* silver gold sulfide (AgAuS) (space group P2₁/m, #11), under biaxial strain of -1% in the (100) plane: rVV10 atomic volume 23 Å³ per atom
* intermetallic MgTiIrRh (space group F4̄3m, #216): DFT (PBEsol) directionally averaged bare plasma frequency 1.780 eV, directionally averaged resistivity–mean free path product 74.70 10⁻¹⁶ Ω m², Voigt-Reuss-Hill Poisson ratio ν_VRH 0.282, polycrystalline longitudinal sound velocity 5.577 km s⁻¹, shear sound speed (polycrystalline) 3.071 km s⁻¹, elastic-constant Debye temperature TD 419.4 K
* zirconium ruthenium silicide (Zr₂RuSi₂) (space group P4/mbm, #127): PET-OMat-S (machine-learned potential) elastic stiffness c44 112.4 GPa, Voigt-Reuss-Hill Poisson ratio ν_VRH 0.257, polycrystalline longitudinal sound velocity 6.627 km s⁻¹, shear sound speed (polycrystalline) 3.789 km s⁻¹, elastic-constant Debye temperature TD 489.4 K
* barium radium fluoride (BaRa₃F₈) (space group Pm3̄m, #221): DFT (PBEsol) heat of formation -3.8 eV per atom
* MgY2Sc (space group P4/mmm): PET-MAD-S 1.6 (machine-learned potential) elastic stiffness c44 38.86 GPa, Voigt-Reuss-Hill Poisson ratio ν_VRH 0.336, polycrystalline longitudinal sound velocity 4.023 km s⁻¹, shear sound speed (polycrystalline) 2.000 km s⁻¹, elastic-constant Debye temperature TD 218.4 K
* barium gold arsenide (Ba₂AuAs) (space group Fm3̄m, #225): GAM (remark: without LO-TO splitting) top zone-centre optical mode 89 1/cm
* magnesium cadmium telluride (Mg₅CdTe₆) (space group Pm, #6): HSE06 hybrid DFT average distance from Mg to its 4 nearest neighbors 2.800 Å, average distance from Cd to its 4 nearest neighbors 2.839 Å
* barium nickel arsenide (BaNiAs) (space group P6̄m2, #187): PET-OMat-S (machine-learned potential) minimum optical phonon frequency ω_min at the Γ point (imaginary modes negative) 90.15 1/cm
* Sc3Bi2AgSe8 (space group R3m): MACE-MPA-0 (machine-learned potential) minimum optical phonon frequency ω_min at the Γ point (imaginary modes negative) 40.07 1/cm
* calcium tin lead telluride (Ca₃Sn₂PbTe₆) (space group C2/m, #12), under biaxial strain of -0.5% in the (001) plane: DFT (PBEsol) (remark: without LO-TO splitting) top zone-centre optical mode 171 1/cm
* CdBeGe₂As₄ (space group I4̄, #82): r2SCAN meta-GGA (remark: without LO-TO splitting) top zone-centre optical mode 470 1/cm
* TiZrHfTe₃S₃ (space group P1, #1): optB86b-vdW D(E) averaged from about 0.4 eV below to about 0.4 eV above EF 0.308 states/eV per atom
* WC-type ruthenium monoboride, under biaxial strain of +2.4% in the (112̄0) plane: HSE06 hybrid DFT (remark: without LO-TO splitting) top zone-centre optical mode 507 1/cm
* SnPb₂S₂Te (space group P3̄m1, #164), +2.4% uniaxial deformation along [0001]: HSE06 hybrid DFT mean transverse normal strain -0.741 %
* Lu2CCl2 (space group R-3m), at 3 GPa: optB88-vdW computed minimum direct band gap 0.980 eV
* intermetallic LaTi₂Ir₃ (space group P4/mmm, #123): PET-MAD-S 1.6 (machine-learned potential) maximum phonon frequency at Γ (simulation cell) 308.4 1/cm
* LaPt2Cd2 (space group I4/mmm), on the lattice of LaPt2Sn2: rev-vdW-DF2 D(E) averaged from about 0.2 eV below to about 0.2 eV above EF 0.657 states/eV per atom
* Sn₂Ge₃C (space group P3m1, #156): HISS elastic stiffness c33 199.4 GPa, elastic stiffness c44 48.37 GPa, Voigt-Reuss-Hill Poisson ratio ν_VRH 0.234, Vickers hardness predicted by an empirical model 8.049 GPa, polycrystalline longitudinal sound velocity 5.093 km s⁻¹, shear sound speed (polycrystalline) 3.001 km s⁻¹
* TiClI3 (space group P63mc): HSE06+D3 atomic volume 45 Å³ per atom
* ordered BiClI₁.₅Br₀.₅ (space group P1, #1): HLE16 mean clamped-ion dielectric constant 4.061, directionally averaged long-wavelength refractive index 2.015
* ordered PbSe₀.₂Te₀.₈ (space group C2/m, #12): DFT (PBEsol) heat of formation -0.4 eV per atom
* Ba4SSe3 (space group P4/mmm): DFT (PBEsol) elastic-constant Debye temperature TD 221.8 K
* KMg₄SbBi₂ (space group P4/mmm, #123), +2.4% uniaxial deformation along [001]: PBEsol+D3(BJ) atomic volume 29 Å³ per atom
* ZnAg₂SiTe₄ (space group I4̄2m, #121): DFT (PBEsol) elastic stiffness c44 23.11 GPa, maximum phonon frequency at Γ (simulation cell) 338.6 1/cm, Voigt-Reuss-Hill Poisson ratio ν_VRH 0.351, polycrystalline longitudinal sound velocity 3.516 km s⁻¹, shear sound speed (polycrystalline) 1.683 km s⁻¹, elastic-constant Debye temperature TD 183.3 K
* W2VMo3Cr2 (space group I4mm): DFT (PBEsol) polycrystalline longitudinal sound velocity 6.058 km s⁻¹, shear sound speed (polycrystalline) 3.168 km s⁻¹, elastic-constant Debye temperature TD 436.5 K
* MgCd2S2Se (space group I-4m2): DFT (PBEsol) reciprocal of the direction-averaged inverse hole effective mass 0.361 m0
* PbSb2S4 (space group R-3m): rVV10 atomic volume 26 Å³ per atom
* ordered W₀.₂₅Mo₀.₇₅S₂ (space group P6̄m2, #187): HSE06+D3(BJ) computed band-gap energy 1.2 eV
* ordered In₀.₆Al₀.₄P₀.₈Sb₀.₂ (space group Imm2, #44): PET-OMat-S (machine-learned potential) atomic volume 26 Å³ per atom
* AlCsC₂S₂O₄ (space group P1̄, #2): DFT (PBEsol) heat of formation -1.4 eV per atom
* hexagonal tricobalt nitride: OFR2 D(E) averaged from about 0.2 eV below to about 0.2 eV above EF 1.108 states/eV per atom, spin polarization ratio near the Fermi energy -47.68 %, maximum site-projected spin moment 0.957 Bohr magnetons
* Ge₃S₂Se₄ (space group P3̄m1, #164): r²SCAN+rVV10 heat of formation -0.2 eV per atom